Computed values

According to PET-OMat-S (machine-learned potential), γ-ZrH (at p = 12 GPa) (remark: without LO-TO splitting) has an ω_max(Γ) of 1448 cm^-1.